Within PET-OMAD-S (machine-learned potential), RbCd2AsTe (I-4m2) is found to have an E_form of -0.27 eV per atom.